Computed values

- monoclinic manganese platinum germanide (MnPt11Ge24) (P2/m, #10): DFT (PBEsol) bulk elastic modulus 130 GPa